{"formula": "orthorhombic CaSc2Se3", "sg": "Immm, No. 71", "xc": "DFT-r2SCAN", "3d orbital population per Sc atom (occupied states)": 1.9, "occupied Sc 3d band center relative to the Fermi level [eV]": -3.15, "4p orbital population per Se atom (occupied states)": 5.0, "occupied Se 4p band center relative to the Fermi level [eV]": -4.94}
{"formula": "KCe2Cl6", "sg": "C2/c", "xc": "r2SCAN+U", "3p orbital population per Cl atom (occupied states)": 5.5, "Cl 3p-band center vs. VBM (occupied states) [eV]": -5.60}
{"formula": "cubic LaMn4Sb12", "sg": "Im-3, No. 204", "xc": "DFT-r2SCAN", "5s orbital population per Sb atom (occupied states)": 1.7, "occupied Sb 5s band center relative to the Fermi level [eV]": -9.57, "5p orbital population per Sb atom (occupied states)": 3.4, "occupied Sb 5p band center relative to the Fermi level [eV]": -3.21}
{"formula": "triclinic C12H24Ba2Cl2N4NiO18", "sg": "P-1, No. 2", "xc": "r2SCAN+U+rVV10", "5p orbital population per Ba atom (occupied states)": 6.0, "Ba 5p-band center vs. VBM (occupied states) [eV]": -10.20, "3d orbital population per Ni atom (occupied states)": 8.2, "Ni 3d-band center vs. VBM (occupied states) [eV]": -2.46, "2p orbital population per C atom (occupied states)": 2.1, "C 2p-band center vs. VBM (occupied states) [eV]": -5.50}